Simulation summary

Within PBE+D3(BJ), GeSSe in P-3m1 (+1.5% biaxial strain in the (0001) plane, other dimensions held) is found to have an average nearest-neighbor distance of 2.510 Å, a shortest Se–neighbor distance in the first coordination shell of 2.557 Å and a distance from Se to its farthest first-shell neighbor of 2.557 Å.
MoHfN2 in P-6m2 was studied in PET-OMAD-S (machine-learned potential), where its lowest q = 0 optical phonon frequency ν_opt (minus sign if imaginary) equals 144.1 cm^-1.
Within PBE+U, EuIrP in P213 is found to have a net magnetization of 2.33 Bohr magnetons per atom.
CdCo2O4 (cadmium cobaltite) in Pmmn was studied in r²SCAN, where its cell volume per atom equals 10.6 Å^3/atom.